Within ωB97X-D3(BJ), gaseous BBr3(thf)⁻ (doublet, in loosely held pieces, anion of: tribromo(tetrahydrofuran)boron) is found to have an E_ZPE of 3.367 eV. gaseous GaBr3(PMe3) (name: tribromo(trimethylphosphine)gallium) was studied in ωB97X-D3(BJ), where its E_ZPE equals 3.224 eV. gaseous GeBr⁻ (triplet, anion of: bromogermylidyne radical) was studied in ωB97X-D3(BJ), where its E_ZPE equals 0.013 eV and its harmonic vibrational frequency equals 216 cm⁻¹. gaseous InMe(NHMe)⁻ (singlet, anion of: methyl(methylamido)indium) was studied in ωB97X-D3(BJ), where its E_ZPE equals 2.327 eV.